Computed values

In2Ti3Se6 (C2/m)
functional: MACE-MPA-0 (machine-learned potential)
formation energy per atom: -0.94 eV atom⁻¹

ordered In0.5Al0.5P (Pmm2), neutral vacant indium site (site 3 of 3), vs. pure elements, 24 atoms/cell
functional: DFT (PBEsol)
formation enthalpy: 4.43 eV

NbWSSe3 (Pmn21), sheet, 2 layers
functional: HSE06+D3(BJ)
theoretical band gap: 0.00 eV

ZrS2IBr (P-1), sheet, 1 layer
functional: DFT (LDA)
remark: doubtful: it includes the strain energy of another functional's geometry
formation energy per atom: -1.44 eV atom⁻¹

CuAgRuO4 (Imma), neutral silver-on-ruthenium antisite, vs. pure elements, 28 atoms/cell
functional: r²SCAN+D3(BJ)-ATM
remark: doubtful: it includes the strain energy of another functional's geometry
formation enthalpy: 3.78 eV

CaMg5Se6 (C2/m), neutral Mg vacancy (site 2 of 3), 36-atom cell, from the pure elements
functional: DFT (PBEsol)
formation enthalpy: 4.44 eV

Cs3K2AgSb2 (R-3m)
functional: DFT (LDA)
remark: doubtful
reciprocal of the direction-averaged inverse hole effective mass: 1.130 m_e

Zn2HgO3 (Fdd2), (010) face, 10.2 Å thick layer
functional: DFT (PBEsol)
VBM depth below vacuum: 5.76 eV

MnScGe (Pnma)
functional: DFT (r2SCAN)
remark: not the ground state
formation energy per atom: -0.68 eV atom⁻¹

IrSbTe (Pca2_1)
functional: DFT (r2SCAN)
cell volume per atom: 22.3 A^3/atom

Ga4Pd4La3 (Immm)
functional: hybrid DFT (HSE06)
density of states within about 0.4 eV of the Fermi energy: 0.594 states/eV per atom

Mn2Sr3O7 (I4/mmm), neutral vacant manganese site, 48-atom simulation cell
functional: DFT (r2SCAN)
remark: not the ground state
net spin magnetisation per cell: 17.09 μB
max. atomic spin moment m_s: 2.551 μB

CuAg8 (P-31m), (0001) face, 13.9 Å thick layer
functional: hybrid DFT (HSE06)
remark: doubtful: it includes the strain energy of another functional's geometry
surface energy: 0.80 J m⁻²

ordered Hf0.5Ti0.5Se1.5Te0.5 (P2_1/m), neutral selenium self-interstitial, vs. pure elements, 24 atoms/cell
functional: r²SCAN+D3(BJ)
formation enthalpy: 1.38 eV

Y4SbAsSe2 (P2/m), gallium replacing arsenic, substitution level 1/4
functional: DFT (LDA)
remark: doubtful: it includes the strain energy of another functional's geometry
substitution energy: 2.09 eV

NiRh2YSi2 (Imma), neutral rhodium-on-silicon antisite, 36-atom simulation cell
functional: SOGGA
density of states within about 0.4 eV of the Fermi energy: 0.389 states/eV per atom